Simulation summary

Q: What does LDA give for Al1 In2 P3 (P3m1, no. 156)?
A: The volume per atom is 23.0 Å³/atom.

Q: What does GGA-PBEsol give for a sheet of Cl1 Sc1 Te1 (+3.6% uniaxial strain in its plane, at right angles to a shortest lattice vector)?
A: The theoretical minimum direct band gap is 2.193 eV.

Task: estimate the GGA-PBEsol result for α-trisilicon tetranitride (P31c, no. 159).
Answer: electron effective mass m* 0.69 m_0
When Si3N4 (amorphous) is measured, the electron mass is 0.5 m_e (film, approximate value).

Q: What does GGA-PBE give for Al4 N5 Y1 (Immm, no. 71)?
A: The volume per atom is 9.9 Å³/atom.

Q: What does PET-OMAD-S (machine-learned potential) give for Al1 As1 Ga1 N1 (Cm, no. 8) (Cm order with 56% unlike pairs)?
A: The volume per atom is 16.2 Å³/atom.

Task: estimate the HSE06@PBE result for CdHgPCl (Pmm2) (+2.4% biaxial strain in the (010) plane, other dimensions held).
Answer: theoretical band gap 1.67 eV

Q: What does GGA-PBE give for Ni2 Re1 Sn1 (Fm$\bar{3}$m, no. 225) (remark: without LO-TO splitting)?
A: The maximum zone-center phonon frequency (no LO-TO splitting) is 185 cm^-1.

Task: estimate the AM05 result for Co3 Ir1 (Pmm2, no. 25).
Answer: net spin moment 1.19 μB per atom

Task: estimate the GGA-PBE result for WNiSi (Amm2) (+1.5% shear strain between [010] and [100]).
Answer: DOS near E$_F$ (about ±0.4 eV) 0.610 states/eV per atom, energy relative to the unstrained structure 1.012 meV per atom and shear stress component 1.714 GPa

Task: estimate the AM05 result for Ba2 H6 Hg1 (I4/mmm, no. 139).
Answer: theoretical band gap 0.18 eV

Q: What does PET-OMAD-S (machine-learned potential) give for V1 W3 (Cmmm, no. 65) (+2.4% biaxial strain in the (010) plane)?
A: The volume per atom is 15.5 Å³/atom.

Q: What does HSE03 give for Hg3 S2 Se2 Zn1 (Cm, no. 8)?
A: The theoretical band gap is 0.43 eV.

Task: estimate the GGA-PBE result for Ba1 Hf1 O6 Sr1 Ti1 (F$\bar{4}$3m, no. 216).
Answer: bulk modulus 162 GPa

Task: estimate the optB88-vdW result for ordered W$_{0.5}$Mo$_{0.5}$Te$_2$ (P$\bar{6}$m2, no. 187) (+1.5% biaxial strain in the (0001) plane).
Answer: electron effective mass m* 0.81 m_0

Task: estimate the LDA result for Al2 As3 Ga2 P1 (R3m, no. 160).
Answer: volume per atom 21.7 Å³/atom

Q: What does LDA give for BiS$_2$ (bismuth disulfide) (P6$_3$/mmc, no. 194) (remark: doubtful: it includes the strain energy of another functional's geometry)?
A: The enthalpy of formation is -0.05 eV atom⁻¹.